Calculated properties

SbAsO4 (space group I4_1md) (keeping the RuAsO4 lattice) was studied in vdW-DF-C09, where its calculated band gap E_g equals 0.3 eV.
Mg5CdZn2O8 (space group P4/mmm) (at p = 2.5 GPa) was studied in GGA-PBEsol, where its cell volume per atom equals 10 Å^3/atom.
Within MACE-MPA-0 (machine-learned potential), SnGe7Si4 (space group P1) (biaxial ε_∥ = +0.8%, (001) plane) is found to have a lowest zone-center optical phonon frequency (negative if imaginary) of 72.03 cm-1.
In3GaTe4 (space group Cmcm) was studied in r²SCAN, where its heat of formation equals -0.4 eV/atom.